- tetragonal HfTiO4 in I4_1/a, #88: PBEsol ρ 7.705 g/cm^3, mean nearest-neighbour (NN) spacing 1.893 angstrom, unit cell dimension a 4.924 angstrom, c-axis lattice parameter 10.32 angstrom, avg. distance from Hf to its 4 NNs 2.121 angstrom, avg. distance from Ti to its 4 NNs 1.847 angstrom [experiment: HfTiO4 (Pbcn): density = 7.21 g/cm³]